Computed values

Crystal  Space group  Case  Method  Electron affinity [eV]  expt.
cubic K3Sb  Fm-3m  (110) surface, 17.4 Å film  PBEsol+D3(BJ)  2.18  K3Sb (cubic, Fm-3m): electron affinity 0.9 eV (p-type photocathode)